{"compound": "Cu(111) (clean surface)", "system": "tricarbonyl(1,3-cyclohexadiene)ruthenium adsorbed on a full inhibitor layer of acetylacetone (enol) (bound by Hacac → C5H7O2* + ½ H2; 2.7 per nm²), 1.48 nm² surface unit cell, gas-phase pressure of 10 Pa", "method": "transition-state theory on rev-vdW-DF2//r²SCAN+rVV10", "remark": "not checked against measurements; the inhibitors move aside, over an unknown barrier; with estimated vibrations", "base-10 logarithm of the equilibrium fractional coverage of the intact adsorbate at 250 °C, without reactions": -13.5}
{"compound": "Ru(0001) (clean surface)", "system": "tris(tert-butoxy)(hydroxy)silane adsorbed on a full inhibitor layer of butanethiol (bound by BuSH → C4H9S* + ½ H2; 5.7 per nm²), less one molecule per cell,, 1.57 nm² surface unit cell, gas-phase pressure of 10 Pa", "method": "transition-state theory on optB88-vdW//r²SCAN+rVV10", "remark": "not checked against measurements; with estimated vibrations", "base-10 logarithm of the equilibrium fractional coverage of the intact adsorbate at 250 °C, without reactions": -6.6}
{"compound": "amorphous SiO₂ with 4.1 OH per 100 Å² of surface", "system": "tris(cyclopentadienyl)lanthanum adsorbed on a full inhibitor layer of (dimethylamino)trimethylsilane (bound by SiMe3(NMe2) + H* → SiC3H9* + C2H7N; 2.8 per nm²), less one molecule per cell,, 1.45 nm² surface unit cell, gas-phase pressure of 10 Pa", "method": "transition-state theory on ωB97M-V//r²SCAN+rVV10", "remark": "not checked against measurements; one patch of a glass that a learned potential made; the slab has a lower form; with estimated vibrations", "base-10 logarithm of the equilibrium fractional coverage of the intact adsorbate at 250 °C, without reactions": -2.9}
{"compound": "amorphous HfO₂ with 6.7 OH per 100 Å² of surface", "system": "tetrakis(dimethylamido)hafnium adsorbed on a full inhibitor layer of HCOOH (bound by HCOOH + OH* → CHO2* + H2O; 6.7 per nm²), less one molecule per cell,, 1.19 nm² surface unit cell, gas-phase pressure of 10 Pa", "method": "transition-state theory on optB88-vdW//r²SCAN+rVV10", "remark": "not checked against measurements; one patch of a glass that a learned potential made; with estimated vibrations", "base-10 logarithm of the equilibrium fractional coverage of the intact adsorbate at 250 °C, without reactions": -7.2}
{"compound": "bare W(110)", "system": "MoCl5 adsorbed on a full inhibitor layer of phenylphosphonic acid (bound by PhPO3H2 → PC6H6O3* + ½ H2; 2.0 per nm²), 1.48 nm² cell, gas at 10 Pa", "method": "transition-state theory on rev-vdW-DF2//r²SCAN+rVV10", "remark": "not checked against measurements; the adsorbed precursor is ionized, so this holds only at about one per cell; with estimated vibrations", "base-10 logarithm of the equilibrium fractional coverage of the intact adsorbate at 400 °C, without reactions": 0.0}
{"compound": "TiN(100) (clean surface)", "system": "bis(acetylacetonato)dioxomolybdenum adsorbed on a full inhibitor layer of butanethiol (bound by BuSH → C4H9S* + ½ H2; 5.6 per nm²), less one molecule per cell,, 1.78 nm² surface unit cell, gas-phase pressure of 10 Pa", "method": "transition-state theory on optB88-vdW//r²SCAN+rVV10", "remark": "not checked against measurements; its electronic state is in doubt; the reference layer relaxed to a lower form; with estimated vibrations", "base-10 logarithm of the equilibrium fractional coverage of the intact adsorbate at 250 °C, without reactions": -7.3}
{"compound": "Co(0001) (clean surface)", "system": "dicarbonyl(cyclopentadienyl)cobalt adsorbed on a full inhibitor layer of acetylacetone (enol) (bound by Hacac → C5H7O2* + ½ H2; 2.7 per nm²), less one molecule per cell,, 1.47 nm² surface unit cell, gas-phase pressure of 10 Pa", "method": "transition-state theory on r²SCAN+rVV10", "remark": "not checked against measurements; with estimated vibrations", "base-10 logarithm of the equilibrium fractional coverage of the intact adsorbate at 250 °C, without reactions": 0.0}
{"compound": "Ir(111) (clean surface)", "system": "tricarbonyl(trimethylenemethane)ruthenium adsorbed on a full inhibitor layer of aniline (bound by aniline → aniline*; 1.3 per nm²), less one molecule per cell,, 1.59 nm² surface unit cell, gas-phase pressure of 10 Pa", "method": "transition-state theory on rev-vdW-DF2//r²SCAN+rVV10", "remark": "not checked against measurements; with estimated vibrations", "base-10 logarithm of the equilibrium fractional coverage of the intact adsorbate at 250 °C, without reactions": 0.0}
{"compound": "a-Si₃N₄ with 4.3 NH₂/nm² and 4.3 NH/nm²", "system": "tris(acetylacetonato)rhodium adsorbed, 2.33 nm² surface unit cell, gas-phase pressure of 10 Pa", "method": "transition-state theory on optB88-vdW//r²SCAN+rVV10", "remark": "not checked against measurements; one patch of a glass that a learned potential made; the slab has a lower form", "base-10 logarithm of the equilibrium fractional coverage of the intact adsorbate at 250 °C, without reactions": -4.3}
{"compound": "bare c-TaN(100) (distorted)", "system": "bis(ethylcyclopentadienyl)ruthenium adsorbed, 1.54 nm² surface unit cell, gas-phase pressure of 10 Pa", "method": "transition-state theory on optB88-vdW//r²SCAN+rVV10", "remark": "not checked against measurements; a structure isn't fully relaxed; its electronic state is in doubt; the ideal slab's distortion is peculiar to this cell", "base-10 logarithm of the equilibrium fractional coverage of the intact adsorbate at 250 °C, without reactions": -3.6}